{"formula": "substrate-free ultrathin film of anatase-type TiO2 (parent space group I41/amd, (101) orientation, 6 cation layers)", "case": "2×1 cell, bare, doped with 1 Sr for Ti and 1 O vacancy per 39 Å² cell, dopants in the outermost cation layer", "xc": "LDA on r2SCAN+rVV10 geometries", "remark": "not checked against measurements; includes a lasting rearrangement of the host", "solution energy (taking up rock-salt SrO and giving off rutile TiO2) [eV per Sr]": 0.205, "dopant-induced shift in the vacuum-level step ΔE_vac (dopant side minus far side) [eV]": -1.97}
{"formula": "antipolar o-ZrO2 (001) film (Pbca, freestanding, 6 cation layers thick)", "case": "indexed on a 10.1 × 5.3 × 5.1 Å cell, bare, doped with 1 Sr for Zr and 1 O vacancy per 53 Å² cell, dopants in the second cation layer", "xc": "LDA on r2SCAN+rVV10 geometries", "remark": "not checked against measurements; includes a lasting rearrangement of the host", "energy to dissolve NaCl-structure SrO in the host and precipitate monoclinic ZrO2 [eV per Sr]": -0.345, "dopant-induced shift in the vacuum-level step ΔE_vac (dopant side minus far side) [eV]": 1.81}
{"formula": "substrate-free film of 7 cation planes cut parallel to (100) from a halite-type MgO crystal (Fm-3m)", "case": "3×3 cell, bare, doped with 1 Sr for Mg per 79 Å² cell, dopants in the middle layers", "xc": "one-shot HSE06 on r2SCAN+rVV10 orbitals and geometries", "remark": "not checked against measurements", "solution energy (taking up rock-salt SrO and giving off rock-salt MgO) [eV per Sr]": 2.877}